{"compound": "rhombohedral Au6InBi5", "space_group": "#155", "method": "HSEsol", "remark": "doubtful", "mixing energy relative to AuBi and AuIn in the P63/mmc structure [meV atom⁻¹]": 8.852}
{"compound": "hexagonal Au2InBi", "space_group": "#187", "method": "TM", "remark": "doubtful: it includes the strain energy of another functional's geometry", "mixing energy relative to AuBi and AuIn in the P63/mmc structure [meV atom⁻¹]": 14.63}